First-principles data

Formula, Space group, Case, Method, Calculated band gap [eV]
NaBaTiBiO6, F-43m, -, DD-RSH-CAM, 3.2
Li2MnZrSe4, P2/m, no spin, DFT-PBEsol, 0.0
ZnHg3S2Se2, "Cmm2, #35", under uniaxial strain of -1% in the [100] direction, hybrid DFT (HSE06), 0.6
Pt5CrP, "P4/mmm, #123", -, PBEsol+DMFT, 0.0